First-principles data

| crystal | symmetry | case | method | surface formation energy [J m⁻²] |
|---|---|---|---|---|
| CaAlAs | P3m1 | (11-20) surface, 5.9 Å film | PBEsol | 0.75 |